Calculated properties

HSE06 predicts that Pd2CuSn4 (R-3m) (biaxially strained by -0.8% in the (10-10) plane) has an electronic density of states near the Fermi level (within about 0.2 eV) of 0.294 states/eV per atom, a strain energy per atom of 1.006 meV atom⁻¹ and a mean in-plane stress σ∥ (positive = tensile) of -0.974 GPa. WC gives HfNb2N (P4/nmm) an electronic density of states near the Fermi level (within about 0.2 eV) of 0.802 states/eV per atom. PBEsol+SOC gives Ti2CoAl3 (R-3m) an electronic density of states near the Fermi level (within about 0.2 eV) of 1.061 states/eV per atom. PBEsol predicts that Hf2Si3C5 (I-4m2) has an electronic density of states near the Fermi level (within about 0.2 eV) of 0.091 states/eV per atom, a GH of 56.70 GPa, a Young's modulus E in the Hill approximation of 154.5 GPa, a single-crystal elastic constant C11 of 365.4 GPa, a single-crystal elastic constant C12 of 47.71 GPa and a single-crystal elastic constant C13 of 136.4 GPa.